First-principles data

DFT-HSE06 predicts that the Hf–vacancy complex (Hf_{Ga}–V_{O}) in monoclinic gallium sesquioxide (on the Ga site with 6 O neighbours at a mean 2.00 Å and the O site with 4 Ga neighbours at a mean 2.01 Å, net spin 1 μB at charge +2 and 0 μB at charge +1, in a metastable form at charge +2 and +1) (remark: one charge is never the lowest (negative U); the pair isn't bound at some charges; the host also self-traps holes; such values missed their lab check) has a PL FWHM (0 K, hole capture, initial charge +1) of 0.50 eV.
r²SCAN with a full core hole predicts that an O atom (of a hydroxyl; neighbours Ga at 1.95 Å (which has 5 O), Ga at 2.03 Å (6 O), In at 2.32 Å (5 O); H at 0.994 Å; 0.99 Å from the defect) at interstitial H (charge +1; as a hydroxyl; nearest metals Ga at 2.5 Å, Ga at 2.6 Å, Ga at 2.6 Å, In at 2.8 Å and In at 2.9 Å) in amorphous oxide of In and Ga in the atomic ratio 2:1 (1 eV broadening, energy scale calibrated to ZnO's measured peak) (remark: such values missed their lab check; a learned potential made the glass) has an O K-edge onset energy (σ = 0.25 Mb) of 534.40 eV, a center of mass of the O K-edge XAS spectrum between 528 and 548 eV of 539.89 eV, an energy of the 1st of 3 peaks in the oxygen K-edge X-ray absorption spectrum of 536.3 eV, an E_peak (O K-edge XAS, 2nd of 3 peaks) of 540.1 eV and an energy position of peak 3 of 3 in the O K-edge absorption spectrum of 541.7 eV.
DFT-r2SCAN predicts that diffusion of the interstitial O along the (011) twin boundary in MnP-type NiSi (remark: not checked against measurements; some host atoms leave their sites in the lowest form) has a migration activation energy Ea,m parallel to [100] of 1.13 eV, a migration activation energy Ea,m parallel to [01-1] of 1.13 eV, a minimum migration barrier over directions, relative to the bulk value of 0.57 eV and a migration barrier in the easiest direction minus the bulk's, plus the segregation energy of 0.09 eV.
DFT-HSE06 gives the O-site N dopant in amorphous InGaZnO (In/Ga/Zn = 2/2/1) (at an O site originally bonded to Ga at 1.86 Å, Ga at 1.92 Å, In at 2.17 Å) (remark: a learned potential made the glass; not checked against measurements, and a related check on crystals missed; the RPA puts such levels lower in energy; one site in one model) a (+1/-1) level's depth below the conduction band minimum of 0.92 eV.
HSE06-D3(BJ)//r²SCAN+rVV10 gives the reaction O-W(NtBu)2(NMe2)* + H2S → O-W(NtBu)2(SH)* + HNMe2 (co-reactant's ligand exchange; following O-H* + W(NtBu)2(NMe2)2 → O-W(NtBu)2(NMe2)* + HNMe2; the grafted W is bonded to one O of the surface) on α-cristobalite SiO2(101) surface with 4.9 single silanol groups/nm² (1.63 nm² cell) a computed HOMO–LUMO gap of the thin slab before reaction (including surface states) of 5.08 eV, an E_HOMO (slab, vs. vacuum, before reaction) of -6.15 eV, a position of the initial slab's lowest empty electronic state relative to E_vac of -1.07 eV, a computed electronic gap of the thin slab model with its surface states in the TS structure of 3.98 eV, a computed thin-slab band gap with surface states for the product surface after any gaseous product has desorbed of 4.75 eV and a post-reaction HOMO level of the slab relative to E_vac (any gaseous by-product removed) of -6.80 eV.
PW6B95-D3(BJ)//ωB97X-D3(BJ) predicts that the gas-phase ligand exchange CoCl2 + Al(N(CH3)2)3 → Co(N(CH3)2)Cl + Al(N(CH3)2)2Cl (remark: not checked against measurements) has an enthalpy of reaction at 298 K of -3.9 kJ/mol.
ωB97M-V without VV10//ωB97X-D3(BJ) predicts that gaseous LaCl3(NMe3) (name: trichloro(trimethylamine)lanthanum) (remark: not checked against measurements) has a mean static electronic polarizability volume α′ of 19.8 Å^3.
r²SCAN molecular dynamics predicts that one impact of a neutral 25 eV Ar atom on β-Si3N4(0001) covered with OH (6.0 nm⁻²) and NH (6.0 nm⁻²) (incident along the normal, on a line that passes 1.51 Å from H 1.1 Å above the top and 0.44 Å from H 0.5 Å above the top, slab at 0 K, depths below the host's highest atom, negative above it) (remark: one trajectory, not a mean) has a kinetic energy of the substrate at t = 1.2 fs of 0.00 eV, a kinetic energy of the substrate at t = 7.1 fs of 0.00 eV, a kinetic energy of the substrate at t = 13 fs of 0.02 eV, a kinetic energy of the substrate at t = 19 fs of 0.79 eV, a kinetic energy of the substrate at t = 24.9 fs of 4.35 eV and a kinetic energy of the substrate at t = 26.6 fs of 5.83 eV.
PBE0-D3(BJ)/SMD//B3LYP-D4 predicts that the Si-C bond of Si(OH)3-C6H5 cleaved by water in aqueous solution (a cluster model of an as-made or plasma-treated low-k film) (3 further explicit waters, in pure water, an alternative to the lowest path found, direct path with no adduct) (remark: this method missed its lab check) has an activation free energy at 25 °C (largest rise from the reactants or any earlier minimum) of 152.1 kJ/mol.
r²SCAN with a full core hole gives an O atom (neighbours Zn at 1.88 Å (which has 4 O), Zn at 1.90 Å (4 O), Zn at 1.90 Å (4 O)) in amorphous oxide of Ga and Zn in the atomic ratio 1:5 (defect-free, quenched sample 5, 1 eV broadening, energy scale calibrated to ZnO's measured peak) (remark: not checked against measurements; a learned potential made the glass) an O K-edge absorption intensity at the top of peak 1 of 3 (as a cross section) of 0.87 Mb, an O K-edge XAS peak cross-section (peak 2 of 3) of 0.83 Mb and an oxygen K-edge X-ray absorption cross section at peak 3 of 3 of 0.46 Mb.
DFT-HSE06 predicts that the S–Ti complex (S_{N}–Ti_{Al}) in aluminium nitride (charge 0, spin 1, about C3v symmetry, nucleus: Al with 4 N at 1.86 to 1.94 Å, 2.72 Å from the atom with the most spin, mean of 3 alike) (remark: the isotropic part lacks core polarization) has a smallest-magnitude principal component of A(²⁷Al) of 1.02 MHz, an intermediate-magnitude principal value of the ²⁷Al hyperfine tensor of 1.20 MHz and an aluminum-27 A-tensor principal value with the largest magnitude of 3.04 MHz.
DFT-PBEsol predicts that Ta substituting for Ti at the (131) twin boundary in C54 TiSi2 (one solute atom per 0.73 nm², with a the shortest axis and c the longest) (remark: not checked against measurements) has a solute-induced change in the work of separation per solute atom in the Rice-Wang model, solute staying where cleavage leaves it (negative = embrittling) of 0.62 eV.
CCSD(T)//ωB97X-D3(BJ) predicts that gaseous 4-MeOC6H4NH2 (name: 4-methoxyaniline) has a vertical ionization energy of 7.50 eV and an AIE of 7.11 eV.
r²SCAN+rVV10 predicts that a shorted capacitor of wurtzite Ga0.67Sc0.33N (0001) between Ti-ended TiB2(0001) electrodes (8 cation planes thick, ordered alloy with zigzag chains of the rarer cation, AlB2-type TiB2 strained to fit the film, single domain) (remark: not checked against measurements; the electrode is strained by up to 5.3%; an interface reacted) has a mid-film out-of-plane polarization as a fraction of the bulk value of 103 %.
HSE06 on r²SCAN geometries predicts that cubic BN (F-43m) with Si on 3.12% of the N sites (2.7×10²¹ cm⁻³) (periodic array of neutral dopants, at the undoped r2SCAN lattice, site symmetry 3m, no spin-orbit coupling) (remark: not checked against measurements; another form is close in energy, and other methods may prefer it) has a computed mean energy of the second-lowest majority-spin impurity band in the gap above the valence band edge of 1.86 eV, a computed bottom of the second-lowest majority-spin impurity band in the gap above the valence band edge of 1.71 eV, a computed upper edge of the second-lowest majority-channel impurity band within the gap, above the valence-band edge of 2.10 eV, an occupation of the second majority-spin in-gap impurity band counted up from the lowest of 100 %, a Si site projection of the second-lowest spin-majority in-gap defect band of 26 % and a projection of the second-lowest majority-spin in-gap impurity band onto the atoms adjacent to Si of 31 %.
LAK with a full core hole on r²SCAN geometries gives an O atom (neighbours Zn at 1.95 Å (which has 4 O), Zn at 1.99 Å (4 O), Zn at 1.99 Å (4 O), Zn at 2.05 Å (5 O)) in amorphous oxide of In and Zn in the atomic ratio 1:5 (defect-free, quenched sample 5, 1 eV broadening, energy scale calibrated to ZnO's measured peak) (remark: such values missed their lab check; a learned potential made the glass) an O K-edge onset energy (σ = 0.25 Mb) of 532.15 eV, a center of mass of the O K-edge XAS spectrum between 528 and 548 eV of 538.86 eV, an energy of the 1st of 3 peaks in the oxygen K-edge X-ray absorption spectrum of 534.4 eV, an E_peak (O K-edge XAS, 2nd of 3 peaks) of 537.7 eV and an energy position of peak 3 of 3 in the O K-edge absorption spectrum of 542.4 eV.
rev-vdW-DF2 predicts that the reaction acac* + HCOOH* → Hacac* + HCOO* on Pt(111) (Hacac: acetylacetone (enol), acac: acetylacetonate) has a breaking O-H bond distance at the TS of 1.24 Å, a d(O–H) at the transition state for the incipient bond of 1.18 Å, a ν_imag of the transition state (magnitude, slab frozen) of 457 1/cm, a q_ads(TS), net Bader charge of -0.46 e and a zero-point energy correction to the forward activation energy of -0.08 eV.
rev-vdW-DF2 predicts that SiH3Cl(ad) → SiH3(ad) + Cl(ad) on RuSi(110) (CsCl prototype, Ru/Si-terminated) with CO precoverage 6.2 nm⁻² (0.97 nm² cell) has a breaking Si-Cl bond distance at the TS of 2.41 Å, a ν_imag of the transition state (magnitude, slab frozen) of 124 1/cm, a q_ads(TS), net Bader charge of -0.18 e and a zero-point energy correction to the forward activation energy of -0.02 eV.
r²SCAN+rVV10 predicts that polar orthorhombic (Pca21) ZrO2 with Sn on 6.25% of the cation sites ((111) film at +2% biaxial strain, one quasi-random Zr30Sn2O64 cell) has an average Bader charge of Sn of 2.58 e, an average Bader charge of Zr of 2.69 e and an average Bader charge of O of -1.34 e.
ωB97M-V/SMD//B3LYP-D4 with 12 explicit outer waters predicts that the aqueous equilibrium [Hf(OH)2(H2O)6]²⁺ + C6H5NO2 ⇌ [Hf(C6H4NO2)(OH)(H2O)5]²⁺ + 2 H2O (ligand, in any protonation state: picolinate) (remark: not checked against measurements, and ωB97M-V/SMD's mean absolute error on binding constants is 2.5 log units) has a base-10 logarithm of the equilibrium constant at 25 °C of 6.8 and a standard molar Gibbs energy of reaction at 25 °C of -38.6 kJ/mol.
transition-state theory on r²SCAN+rVV10 gives the reaction Zr-O + NH3 → Zr-NH2 + H-O of one molecule with one Zr-O bond in ZrSiO4 in the amorphous state (at one 1.98 Å bond picked for a low transition state, with the attacked Zr bonded to 6 O, and the leaving O to 2 Zr at an angle of 103° to the bond) (remark: not checked against measurements; a learned potential made the glass; other bonds change too; the attacked bond doesn't fully break; no tunnelling or back reaction) a pre-exponential factor including the ZPE term at 25 °C (log10 of the value in s⁻¹) of 14.9, a pre-exponential factor including the ZPE term at 400 °C (log10 of the value in s⁻¹) of 13.6 and a pre-exponential factor including the ZPE term at 900 °C (log10 of the value in s⁻¹) of 13.3.
DFT-r2SCAN predicts that oxygen on the arsenic sublattice at the As-core Lomer dislocation in gallium monoarsenide (F-43m, cubic) (Burgers vector 1/2⟨110⟩, line along ⟨110⟩, glide plane (001), core structure: 5/7 ring, one defect per 16.0 Å of line) (remark: the crystal between the cell's cores is strongly sheared) has a d_min(O–X) in bulk, X = any neighboring atom, charge state +1 of 2.01 Å and a Löwdin partial charge of O in the bulk for the +1 charge state of -0.67 e.
RPBE//rev-vdW-DF2 predicts that the reaction Ru(PhEt)(chd)* → Ru(chd)* + PhEt* on Ru(10-11) (PhEt: ethylbenzene, chd: 1,3-cyclohexadiene) (remark: an adsorbed state has a lower form, perhaps behind a barrier; the path may rise further; only an estimate, as no saddle converged) has an intrinsic activation energy of the surface step, from the adsorbed reactant of 1.13 eV.
DFT-HSE06 gives Zn on Ga's site next to Zn on Ga's site in wurtzite GaN (P63mc) (charge 0, spin 1, about Cs symmetry, nucleus: Ga with 4 N at 1.92 to 1.95 Å, 3.7 Å from the atom with the most spin, mean of 2 alike) (remark: probably depends on the cell's size; the isotropic part lacks core polarization) a principal value of A(⁶⁹Ga) closest to zero of -23.1 MHz, a middle principal value of A(⁶⁹Ga) by magnitude of -24.4 MHz and a largest-magnitude principal value of the ⁶⁹Ga hyperfine tensor of -25.2 MHz.
harmonic transition-state theory on optB88-vdW//rev-vdW-DF2 gives the reaction Rh(MeCp)(chd)* → Rh(chd)* + (MeCp)* on Rh(211) precovered with 7.9 O per nm² (1.78 nm² cell, chd: 1,3-cyclohexadiene) (remark: the same calculation in rev-vdW-DF2 missed its lab check on clean surfaces' barriers; the layer rearranges into a higher form than its reference, and a lower one may exist; may be too fast, as any rise to the separated fragments isn't counted) a decadic logarithm of the reactive sticking coefficient at 300 °C in the absence of blocking by the layer of 0.0.
DFT-r2SCAN gives the B–B complex (B_{C}–B_{Si}) in beta-carborundum (3C polytype, charge +1, C3v symmetry, local vibrational mode: the highest of 2, degenerate, in a phonon gap) (remark: may depend on the cell's size and k-points) a fraction of the mode's kinetic energy on the defect B atom nearest to Si of 0.20, a mode kinetic energy fraction on the larger contributor of 2 nearby C atoms of 0.09, a fraction of the mode's kinetic energy on a nearby C atom (smaller contribution of 2 such atoms) of 0.08, a squared amplitude of the normalized mass-weighted eigenvector on a Si atom 1.95 Å from the defect B of 0.07, a squared amplitude of the normalized mass-weighted eigenvector on a Si atom 1.96 Å from the defect B of 0.07 and a fraction of the mode's kinetic energy on a C atom 1.65 Å from the defect's B atom (larger fraction of 2 such atoms) of 0.04.
DFT-r2SCAN gives an In atom (bonded to 5 O; to 6 O without the defect; 2.36 Å from the defect) at an O vacancy (charge +2; the missing O was bonded to 2 In and 2 Zn; nearest metals Zn at 2.3 Å, In at 2.3 Å, In at 2.4 Å, Zn at 2.9 Å and Zn at 3.2 Å) in non-crystalline In–Ga–Zn oxide with [In]:[Ga]:[Zn] = 1:1:2 (remark: such values missed their lab check, which had only other elements; a learned potential made the glass; includes a lasting rearrangement of the glass) a nuclear quadrupole interaction constant C_Q(¹¹⁵In) of 213 MHz and a quadrupolar asymmetry of 0.81.
r²SCAN on HSE06 geometries gives F on O's site next to P on Si's site in HfSiO4 (I41/amd) (charge -1, spin 1/2, about C1 symmetry, nucleus: O with 1 P at 1.70 Å and 2 Hf at 2.11 to 2.16 Å, 1.7 Å from the atom with the most spin) (remark: this charge is never the stable one) a ¹⁷O nuclear quadrupole coupling e²Qq/h of -3.03 MHz and a local spin population from Voronoi analysis of 0.119 electrons.
RPBE on r²SCAN geometries predicts that an extra Au atom in amorphous Ta36Si14N50 (relaxed from the largest voids, mean over sites) (remark: not checked against measurements; a learned potential made the glass; the glass settled further at some sites; an estimate, as the glass settled further at some sites) has a dissolution energy relative to bulk Au of 1.61 eV.
harmonic transition-state theory on RPBE//rev-vdW-DF2 predicts that the dissociation of adsorbed SiHCl3 into adsorbed SiHCl2 and Cl on Br-covered, Si-terminated tetragonal WSi2(112) (6.4 Br nm⁻²) (1.24 nm² cell) (remark: the surface itself rearranges; the layer has a lower arrangement that the search missed; the barrier may be too high, as the path starts above the reactants' lowest state; the layer rearranges into a higher form than its reference, and a lower one may exist; the reactant is unbound in this method, so this means little) has a base-10 logarithm of the forward reaction rate constant in s⁻¹ at 200 °C of -23.0, a base-10 logarithm of the forward reaction rate constant in s⁻¹ at 300 °C of -16.9 and a base-10 logarithm of the forward reaction rate constant in s⁻¹ at 400 °C of -12.7.
harmonic transition-state theory on optB88-vdW//rev-vdW-DF2 gives the reaction Sc(Me-amd)Cp2* → Sc(cyclo[CCHCHCHCH])(Me-amd)(Cp)* + H* on Al/Sc-terminated Al3Sc(111) precovered with 2.0 Me-amd per nm² (2.03 nm² cell, Me-amd: N,N'-dimethylacetamidinate) (remark: the same calculation in rev-vdW-DF2 missed its lab check on clean surfaces' barriers; may be too fast, as any rise to the separated fragments isn't counted) a base-10 logarithm of the forward reaction rate constant in s⁻¹ at 200 °C of 0.6, a base-10 logarithm of the forward reaction rate constant in s⁻¹ at 300 °C of 2.5, a base-10 logarithm of the forward reaction rate constant in s⁻¹ at 400 °C of 4.0 and a decadic logarithm of the reactive sticking coefficient at 300 °C in the absence of blocking by the layer of -6.9.
LAK on r²SCAN geometries predicts that an O atom (bonded to 1 In and 2 Ga; 3.22 Å from the defect) at an O vacancy holding one H (charge -1; as H on metal; the missing O was bonded to 3 Ga; nearest metals Ga at 1.6 Å, In at 2.2 Å, Ga at 2.3 Å, Ga at 2.9 Å and Ga at 3.4 Å) in amorphous oxide of In and Ga in the atomic ratio 1:2 (remark: such values missed their lab check; a learned potential made the glass; metals trap two of the electrons, and in HSE06 such forms are almost never as stable as charge +1) has a C_Q (e²qQ/h) of ¹⁷O of 3.88 MHz.